Simulation summary

Mo$_{26}$Sn (Im$\bar{3}$m, no. 229), single tin impurity atom by DFT-r2SCAN -> dopant solution energy 0.60 eV, dissolution energy per dopant atom at saturation 0.60 eV, solute misfit volume ΔV 3.9 Å3, vacancy–solute binding energy E$_b$ 0.59 eV
IrRu$_{15}$Si$_{16}$ (Fm$\bar{3}$m, no. 225), single iridium impurity atom by DFT-r2SCAN -> dopant solution energy -0.19 eV, dissolution energy per dopant atom at saturation 0.75 eV, solute misfit volume ΔV 1.8 Å3
LaZr$_{35}$ (P$\bar{6}$m2, no. 187), single lanthanum impurity atom by DFT-r2SCAN -> dopant solution energy 0.78 eV, dissolution energy per dopant atom at saturation 0.78 eV, solute misfit volume ΔV 8.9 Å3, vacancy–solute binding energy E$_b$ 0.48 eV
PtSi$_{11}$Y$_{16}$ (P$\bar{4}$, no. 81), single platinum impurity atom by DFT-r2SCAN -> dopant solution energy -1.50 eV, dissolution energy per dopant atom at saturation 0.77 eV, solute misfit volume ΔV -1.3 Å3